{"formula": "a-InGaZnO4 (low density, 4.75 g/cc)", "case": "O atom (of a hydroxyl; neighbours Zn at 1.90 Å (which has 4 O), In at 2.15 Å (5 O); H at 0.989 Å; 0.99 Å from the defect) at interstitial H (charge -1; as a hydroxyl; nearest metals Zn at 2.6 Å, In at 2.8 Å, In at 2.8 Å, Zn at 2.9 Å and Zn at 3.1 Å)", "xc": "LAK on r2SCAN geometries", "remark": "such values missed their lab check; a learned potential made the glass; it may ionize in a larger cell; metals trap two of the electrons, and in HSE06 such forms are almost never as stable as charge +1; the sign means little, as η is near 1", "quadrupole coupling C_Q of ¹⁷O [MHz]": -5.17, "field-gradient asymmetry η": 0.99}